Computed values

SiO2 (P3121), α-quartz structure, in tension along [0001], other stresses relaxed by PBEsol -> true stress at 1% elongation 0.90 GPa, true stress at 2.5% elongation 2.20 GPa, true stress at 5% elongation 4.26 GPa, true stress at 7.5% elongation 6.37 GPa, true stress at 8.8% elongation 7.23 GPa, true stress at 10% elongation 8.70 GPa
Rh (Fm-3m), stretched along [100] with all other stress components relaxed to a constant 4 GPa hydrostatic pressure, stress and strain in excess of their hydrostatic values by RPBE (remark: past the first instability in r2SCAN) -> true stress at 27.5% elongation 35.0 GPa, true stress at 30% elongation 35.4 GPa, true stress at 32.5% elongation 35.4 GPa, true stress at 35% elongation 35.1 GPa, true stress at 37.5% elongation 34.6 GPa
Si (Fd-3m), under uniaxial tension along [100], all other stress components relaxed by r²SCAN -> true stress at 30% elongation 30.0 GPa, true stress at 32.5% elongation 28.3 GPa
InP (F-43m), under uniaxial tension along [211], all other stress components relaxed by PBEsol -> true stress at 1% elongation 0.88 GPa, true stress at 2.5% elongation 2.18 GPa, true stress at 5% elongation 4.33 GPa, true stress at 7.5% elongation 6.36 GPa, true stress at 10% elongation 8.24 GPa, true stress at 12.5% elongation 9.88 GPa
Mo (Im-3m), under uniaxial tension along [221], all other stress components relaxed by r²SCAN -> true stress at 15% elongation 26.4 GPa, true stress at 17.5% elongation 29.4 GPa, true stress at 20% elongation 31.7 GPa
AlN (P6_3mc), hexagonal wurtzite, hydrostatic pressure held at 4 GPa, stretched along [0001], other stresses kept at their hydrostatic values, stress and strain zeroed after pressurization by PBEsol -> true stress at 1% elongation 3.20 GPa, true stress at 2.5% elongation 8.26 GPa, true stress at 5% elongation 17.0 GPa, true stress at 7.5% elongation 25.6 GPa, true stress at 10% elongation 33.4 GPa, true stress at 12.5% elongation 40.0 GPa
GaAs (F-43m), ordered substitutional alloy with C occupying 1/8 of the As sites, Ga8As7C (F-43m), uncharged cell, stretched in the [111] direction with all other strains free to relax by r²SCAN -> true stress at 13.1% elongation 12.0 GPa, true stress at 13.8% elongation 12.0 GPa, true stress at 14.4% elongation 11.8 GPa, true stress at 15% elongation 11.6 GPa
SiC (P6_3mc), 4H phase, stretched in the [2-1-10] direction, transverse and shear stresses relaxed by PBEsol -> true stress at 15% elongation 46.4 GPa, true stress at 17.5% elongation 50.0 GPa, true stress at 20% elongation 52.7 GPa, true stress at 22.5% elongation 54.5 GPa, true stress at 25% elongation 55.5 GPa, true stress at 27.5% elongation 55.9 GPa
CoSi2 (Fm-3m), CaF2 prototype, tensile axis ∥ [100], constant hydrostatic P = 4 GPa, other σij relaxed, σ = ε = 0 under pressure alone by r²SCAN (remark: run without spin, though a magnetic state lies lower at the highest stress; past the first instability in r2SCAN) -> true stress at 45% elongation 44.0 GPa, true stress at 47.5% elongation 45.0 GPa, true stress at 50% elongation 45.8 GPa, true stress at 52.5% elongation 46.4 GPa, true stress at 55% elongation 46.8 GPa, true stress at 57.5% elongation 47.0 GPa
Si3N4 (P6_3/m), isostructural with β-Si3N4, [2-1-10] tensile strain under uniaxial stress conditions by r²SCAN -> true stress at 15% elongation 48.8 GPa, true stress at 17.5% elongation 54.5 GPa, true stress at 20% elongation 58.7 GPa, true stress at 21.6% elongation 59.9 GPa, true stress at 22.5% elongation 59.3 GPa, true stress at 23.1% elongation 23.8 GPa
Ir (Fm-3m), stretched along [111] with all other stress components relaxed to a constant 8 GPa hydrostatic pressure, stress and strain in excess of their hydrostatic values by PBEsol -> true stress at 1% elongation 7.17 GPa, true stress at 2.5% elongation 17.0 GPa, true stress at 5% elongation 30.9 GPa, true stress at 7.5% elongation 42.0 GPa
MgO (Fm-3m), under uniaxial tension along [110], all other stress components relaxed by PBEsol (remark: past the first instability in r2SCAN) -> true stress at 32.5% elongation 32.0 GPa, true stress at 35% elongation 31.5 GPa
Cu (Fm-3m), stretched along [100] with all other stress components relaxed to a constant 8 GPa hydrostatic pressure, stress and strain in excess of their hydrostatic values by RPBE (remark: past the first instability in r2SCAN) -> true stress at 10% elongation 10.6 GPa, true stress at 12.5% elongation 13.4 GPa, true stress at 15% elongation 16.2 GPa, true stress at 17.5% elongation 18.9 GPa, true stress at 20% elongation 21.3 GPa, true stress at 22.5% elongation 23.4 GPa
Ge (Fd-3m), in tension along [210], other stresses relaxed by RPBE -> true stress at 27.5% elongation 10.5 GPa
RuAl (Pm-3m), in uniaxial strain normal to (111), lateral lattice held by r²SCAN (remark: run without spin, though a magnetic state lies lower at the highest stress; past the first instability in r2SCAN) -> true stress at 18% elongation 32.5 GPa, true stress at 21% elongation 33.2 GPa, true stress at 24% elongation 33.3 GPa, true stress at 27% elongation 33.3 GPa, true stress at 30% elongation 33.4 GPa, true stress at 33% elongation 33.4 GPa
AlNi (Pm-3m), under uniaxial tension along [100], all other stress components relaxed by PBEsol (remark: past the first instability in r2SCAN) -> true stress at 40% elongation 32.1 GPa, true stress at 42.5% elongation 34.6 GPa, true stress at 45% elongation 36.8 GPa, true stress at 47.5% elongation 38.7 GPa, true stress at 50% elongation 40.2 GPa, true stress at 52.5% elongation 41.3 GPa
ZnO (P6_3mc), wurtzite, uniaxial tension along [10-10], all other stress components relaxed by RPBE -> true stress at 1% elongation 1.18 GPa, true stress at 2.5% elongation 2.97 GPa, true stress at 5% elongation 6.09 GPa, true stress at 7.5% elongation 9.18 GPa, true stress at 10% elongation 12.2 GPa, true stress at 12.5% elongation 15.0 GPa
TiN (Fm-3m), stretched along [100] with all other stress components relaxed to a constant 8 GPa hydrostatic pressure, stress and strain in excess of their hydrostatic values by PBEsol (remark: past the first instability in r2SCAN) -> true stress at 10% elongation 38.8 GPa, true stress at 12.5% elongation 41.4 GPa, true stress at 15% elongation 42.1 GPa, true stress at 17.5% elongation 41.6 GPa, true stress at 20% elongation 40.4 GPa
MoSi2 (I4/mmm), C11b-type, [101] tensile loading, transverse and shear stresses relaxed by r²SCAN (remark: past the first instability in r2SCAN) -> true stress at 12.5% elongation 36.6 GPa, true stress at 15% elongation 37.5 GPa, true stress at 17.5% elongation 36.6 GPa
WC (P-6m2), WC-type crystal, [10-10] tensile test, cell otherwise free to relax by RPBE -> true stress at 15% elongation 62.6 GPa, true stress at 17.5% elongation 67.2 GPa, true stress at 20% elongation 70.0 GPa, true stress at 22.5% elongation 70.7 GPa, true stress at 25% elongation 69.8 GPa, true stress at 27.5% elongation 66.8 GPa
Ta (Im-3m), under uniaxial tension along [210], all other stress components relaxed by RPBE -> true stress at 1% elongation 1.49 GPa, true stress at 2.5% elongation 3.77 GPa, true stress at 5% elongation 7.25 GPa, true stress at 7.5% elongation 9.88 GPa, true stress at 10% elongation 11.5 GPa, true stress at 12.5% elongation 13.1 GPa
Ru (P6_3/mmc), stretched along [0001] with all other stress components relaxed to a constant 4 GPa hydrostatic pressure, stress and strain in excess of their hydrostatic values by RPBE -> true stress at 1% elongation 5.39 GPa, true stress at 2.5% elongation 13.0 GPa, true stress at 5% elongation 24.2 GPa, true stress at 7.5% elongation 33.6 GPa
NbLiO3 (R3c), LiNbO3-type crystal, [10-11] tensile test, cell otherwise free to relax by RPBE (remark: the structure may change to another form before the highest stress) -> true stress at 7.5% elongation 4.79 GPa, true stress at 8.1% elongation 4.75 GPa, true stress at 8.8% elongation 4.73 GPa
Ga2O3 (C2/m), isostructural with β-Ga2O3, a > c > b, 104° between a and c, [101] tensile strain under uniaxial stress conditions by r²SCAN -> true stress at 10.9% elongation 12.6 GPa, true stress at 11.7% elongation 12.3 GPa, true stress at 12.5% elongation 11.7 GPa
TiBaO3 (P4mm), tetragonal perovskite structure, in tension along [001], other stresses relaxed by RPBE (remark: in r2SCAN the structure is unstable, or nearly so, even before it's strained) -> true stress at 6.2% elongation 0.60 GPa, true stress at 6.9% elongation 0.64 GPa, true stress at 7.5% elongation 0.68 GPa, true stress at 8.1% elongation 0.73 GPa, true stress at 8.8% elongation 0.79 GPa, true stress at 9.4% elongation 0.85 GPa
Al (Fm-3m), in uniaxial strain normal to (110), lateral lattice held by r²SCAN (remark: past the first instability in r2SCAN) -> true stress at 36% elongation 11.7 GPa
C (P63/mmc), graphitic structure, in tension along [0001], other stresses relaxed by optB88-vdW -> true stress at 11.9% elongation 2.26 GPa, true stress at 12.5% elongation 2.29 GPa, true stress at 13.1% elongation 2.31 GPa, true stress at 13.8% elongation 2.34 GPa, true stress at 15% elongation 2.36 GPa, true stress at 17.5% elongation 2.36 GPa